PBE gives a (110) film of GaSb (about 11 Å thick, with Bi for the outermost Sb) an ionization potential (IP) of 4.09 eV. HSE06 predicts that the (100) facet of GeSc$_2$S$_4$ (I-4m2) (7.8 Å thick film) has an ionization potential (IP) of 4.97 eV. PBEsol gives a slab cut parallel to the (11-20) plane of B$_2$NP (thickness t ≈ 7 Å (ordered-cell indices), Sb substitution at the outermost P sites) an ionization potential (IP) of 4.46 eV. HSE06 predicts that the (11-20) surface of HgZnSe2 (P3m1) (8.3 Å film) has an ionization potential (IP) of 6.18 eV. HSE06@PBE predicts that the (100) facet of GaInN$_2$ (Pmn2$_1$) (8.4 Å thick film) has an ionization potential (IP) of 6.26 eV. r2SCAN gives the (11-20) facet of Al$_2$GaInP$_4$ (R3m) (3.9 Å thick film) an ionization potential (IP) of 6.01 eV. PBE+D4 predicts that the (11-20) surface of Na2ClBr (R-3m) (8.0 Å film) has an ionization potential (IP) of 6.11 eV. PBE gives the (010) facet of SnMg$_2$S$_3$ (Immm) (8.2 Å thick film) an ionization potential (IP) of 4.58 eV. PBEsol gives the (100) facet of α-PbO2-type GeO$_2$ (Pbcn) (8.6 Å thick film) an ionization potential (IP) of 8.41 eV. LDA gives the (110) facet of rock-salt RbBr (7.3 Å thick film) an ionization potential (IP) of 5.11 eV. HSE06+D3(BJ) predicts that the (010) facet of AlH$_3$ (Pnnm) (3.7 Å thick film) has an ionization potential (IP) of 6.95 eV. rSCAN gives the (110) facet of diamond (C) (12.6 Å thick hydrogen-passivated film) an ionization potential (IP) of 3.12 eV. rev-vdW-DF2 gives a two-dimensional crystal of Bi$_2$S$_3$ (R-3m) (1-layer-thick film) an ionization potential (IP) of 6.61 eV. r2SCAN+rVV10 gives the (010) facet of orthorhombic InLiSe$_2$ (17.1 Å thick film) an ionization potential (IP) of 6.30 eV. PBE predicts that the (001) facet of HfBa$_2$O$_4$ (I4/mmm) (13.5 Å thick film) has an ionization potential (IP) of 3.61 eV. r2SCAN predicts that the (10-10) facet of Mg$_4$PBr$_5$ (P-62m) (13.6 Å thick film) has an ionization potential (IP) of 5.78 eV.